HSE06 hybrid DFT gives the (0001) surface of ZrCu3 (P63/mmc) (4.2 Å film) a calculated energy gap of 0.00 eV. HSE06 hybrid DFT gives SiO2 (I4_1/amd) a calculated energy gap of 8.20 eV. As measured, SiO2 (phase not stated) has a band gap of 9.0 eV (300 K). DFT (PBEsol) gives a (10-10)-oriented surface of Hf3Ir2CuAl3 (P-62m) (6.2 Å thin film) a calculated energy gap of 0.00 eV. GW (G0W0 from HSE06) predicts that B6P5N (P-62m) has a calculated energy gap of 1.13 eV.